We ran DFT-HSE06 on hexagonal Sr2Si3Al (P-6m2) and found that its enthalpy of formation is -0.3 eV/atom.